Computed values

Compound; Symmetry; Method; Electronic DOS at the Fermi energy [per eV per atom]
Ni₆RhPt₃; P2₁/m; r²SCAN; 1.03
AuSn₃Te₂; I4/mmm; r2SCAN+rVV10; 0.35